Simulation summary

Within r2SCAN meta-GGA, an O atom (bonded to 1 Ga and 2 Zn; 2.81 Å from the defect) at an O vacancy holding two H (charge +2; as one H on metal and a hydroxyl; the missing O was bonded to 3 Ga; nearest metals Ga at 1.6 Å, Ga at 2.1 Å, Ga at 2.7 Å, Ga at 2.9 Å and In at 3.4 Å) in a-InGaZnO₄ (cooling rate 3 K/ps) (remark: such values missed their lab check; a learned potential made the glass; includes a lasting rearrangement of the glass) is found to have a ¹⁷O quadrupolar coupling constant C_Q of 2.98 MHz and an EFG tensor asymmetry of 0.18.